Calculated properties

formula	system	functional	remark	thermodynamic charge transition level ε(-1/-2) referenced to the In0.5Ga0.5As valence band maximum [eV]	EC − Et (-1/-2, In0.5Ga0.5As) [eV]	-1/-2 CTL referenced to the VBM of amorphous Al2O3 [eV]	Ec − E(-1/-2), amorphous Al2O3 [eV]
Al2O3/In0.5Ga0.5As(110) interface with a nearby oxygen vacancy	0.8 Å into the amorphous Al2O3 from interface 2, the lower (110) face of In0.5Ga0.5As against Al2O3, at a site bonded to 2 Al + 1 Ga	HSE06	one site in one model; one charge is only metastable; the glass itself may hold the carrier; includes a wider rearrangement of the stack; not converged with the cell's size; this method missed its lab check	1.09	-0.57	4.40	1.04